First-principles data

AlO6SbSr2 (space group R3)
functional: a calculation of effective masses (r2SCAN on HSE06's structure, without spin-orbit coupling)
minimum eigenvalue of the hole effective-mass tensor: 3.01 m_e
maximum eigenvalue of the hole effective-mass tensor: 5.74 m_e
energy separation between the highest and second-highest valence bands at the VBM k-point: 0.24 eV
minimum interband spacing to the next-higher band over near-edge electron states: 2.84 eV
minimum VB1–VB2 splitting over states near the VBM: 0.06 eV

PbTa2O6 (lead tantalum oxide) (space group P-31m)
functional: a calculation of effective masses (r2SCAN on HSE06's structure, without spin-orbit coupling)
minimum eigenvalue of the hole effective-mass tensor: 0.58 m_e
maximum eigenvalue of the hole effective-mass tensor: 0.75 m_e
energy separation between the highest and second-highest valence bands at the VBM k-point: 1.62 eV
minimum interband spacing to the next-higher band over near-edge electron states: 0.08 eV
minimum VB1–VB2 splitting over states near the VBM: 1.52 eV

BeGeN2 (space group Pm)
functional: a calculation of effective masses (r2SCAN on HSE06's structure, without spin-orbit coupling)
minimum eigenvalue of the hole effective-mass tensor: 0.58 m_e
maximum eigenvalue of the hole effective-mass tensor: 1.98 m_e
energy separation between the highest and second-highest valence bands at the VBM k-point: 0.10 eV
minimum interband spacing to the next-higher band over near-edge electron states: 0.73 eV
minimum VB1–VB2 splitting over states near the VBM: 0.04 eV

HOTl (space group Cmc2_1)
functional: a calculation of effective masses (r2SCAN on HSE06+D3's structure, without spin-orbit coupling)
minimum eigenvalue of the hole effective-mass tensor: 0.57 m_e
maximum eigenvalue of the hole effective-mass tensor: 1.11 m_e
energy separation between the highest and second-highest valence bands at the VBM k-point: 1.44 eV
minimum interband spacing to the next-higher band over near-edge electron states: 0.42 eV
minimum VB1–VB2 splitting over states near the VBM: 1.26 eV

CIn2O5 (space group Pnma)
functional: a calculation of effective masses (r2SCAN on HSE06's structure, without spin-orbit coupling)
minimum eigenvalue of the hole effective-mass tensor: 2.06 m_e
maximum eigenvalue of the hole effective-mass tensor: 9.63 m_e
energy separation between the highest and second-highest valence bands at the VBM k-point: 0.10 eV
r2SCAN minimum direct CB1–CB2 splitting near the CBM: 0.80 eV
minimum VB1–VB2 splitting over states near the VBM: 0.00 eV
splitting between the spin-up and spin-down conduction band minima: 0.00 eV

Li2MnBr4 (lithium manganese bromide) (space group Cmmm)
functional: r2SCAN+U+rVV10
minimum eigenvalue of the hole effective-mass tensor: 0.71 m_e
energy separation between the highest and second-highest valence bands at the VBM k-point: 0.28 eV

GeI5La3 (space group P2_1/m)
functional: a calculation of effective masses (r2SCAN on HSE06+D3's structure, without spin-orbit coupling)
minimum eigenvalue of the hole effective-mass tensor: 0.19 m_e
energy separation between the highest and second-highest valence bands at the VBM k-point: 0.12 eV
minimum interband spacing to the next-higher band over near-edge electron states: 0.27 eV
minimum VB1–VB2 splitting over states near the VBM: 0.05 eV
splitting between the spin-up and spin-down conduction band minima: 0.00 eV
energy separation between the VBM and the opposite-spin valence band edge: 0.00 eV

Ca5O2Sb2 (space group Pbam)
functional: r²SCAN
minimum eigenvalue of the hole effective-mass tensor: 0.13 m_e
maximum eigenvalue of the hole effective-mass tensor: 1.23 m_e
density of states effective mass of holes m_dh: 0.54 m_e
energy separation between the highest and second-highest valence bands at the VBM k-point: 0.12 eV
minimum VB1–VB2 splitting over states near the VBM: 0.05 eV
energy separation between the VBM and the opposite-spin valence band edge: 0.00 eV